Compound  Space group  System  Theory  Remark  Result
beta-Si3N4  P63/m  Ge on Si's site next to Ge on Si's site, charge -2  r2SCAN  such values missed their lab check  N 1s initial-state CLS (binding-energy scale, perfect-crystal reference) of one atom at a distance of 1.0 Å from the defect centre -1.49 eV; N 1s initial-state CLS (binding-energy scale, perfect-crystal reference) of one atom at a distance of 2.0 Å from the defect centre -1.73 eV; initial-state chemical shift of the nitrogen 1s binding energy, referenced to the perfect host, for the atom with the 3rd highest value among 3 distinct kinds located 2.6 Å from the centre of the defect -3.33 eV; initial-state N 1s core-level shift (ΔBE) from pristine bulk for one atom in the shell 2.6 Å from the defect center, ranked 2nd of the shell's 3 site classes by decreasing value -1.79 eV; initial-state N 1s core-level binding-energy shift relative to the perfect crystal (single atom 2.6 Å from the defect center, highest value among 3 inequivalent sites at that distance) -0.88 eV; Si 2p binding energy shift from the defect-free crystal in the initial-state approximation, for one atom 2.6 Å from the defect centre (lower value of 2 site types at this distance) -1.28 eV
h-BN  P63/mmc  Be on B's site next to N on B's site, at the measured lattice, charge -1  r2SCAN  such values missed their lab check  N 1s initial-state CLS (binding-energy scale, perfect-crystal reference) of one atom at a distance of 3.1 Å from the defect centre -0.94 eV
wurtzite aluminum nitride  -  Li-on-Al substitution complexed with the N vacancy (LiAl–VN), charge +1  r2SCAN  such values missed their lab check  mean N 1s BE shift vs. defect-free bulk in the initial-state approximation (2 atoms 2.4 Å from the defect centre, lower-valued of 2 groups at this distance) -0.79 eV; N 1s BE(defective) − BE(pristine), initial state only, single atom, higher-valued of 2 kinds of site at 2.4 Å from the defect centre -0.60 eV; average change in nitrogen 1s binding energy from its perfect-crystal value for 2 atoms 3.3 Å from the defect center (initial-state approximation) 0.93 eV; N 1s initial-state CLS (binding-energy scale, perfect-crystal reference) of one atom at a distance of 4.0 Å from the defect centre 0.98 eV; N 1s initial-state CLS (binding-energy scale, perfect-crystal reference) of one atom at a distance of 4.1 Å from the defect centre 1.00 eV; N 1s initial-state CLS (binding-energy scale, perfect-crystal reference) of one atom at a distance of 5.3 Å from the defect centre 1.23 eV
wurtzite gallium(III) nitride  -  F-on-N substitution complexed with a Sc-on-Ga substitution (FN–ScGa), charge 0  r2SCAN  such values missed their lab check  N 1s initial-state CLS (binding-energy scale, perfect-crystal reference) of one atom at a distance of 2.5 Å from the defect centre -0.46 eV; N 1s initial-state CLS (binding-energy scale, perfect-crystal reference) of one atom at a distance of 2.8 Å from the defect centre -0.31 eV; N 1s binding energy shift from the defect-free crystal in the initial-state approximation, for one atom 2.9 Å from the defect centre (lower value of 2 site types at this distance) -0.35 eV; N 1s BE(defective) − BE(pristine), initial state only, single atom, higher-valued of 2 kinds of site at 2.9 Å from the defect centre 0.06 eV; N 1s initial-state CLS (binding-energy scale, perfect-crystal reference) of one atom at a distance of 3.0 Å from the defect centre -0.03 eV; N 1s binding energy shift from the defect-free crystal in the initial-state approximation, for one atom 3.5 Å from the defect centre (lower value of 2 site types at this distance) -0.06 eV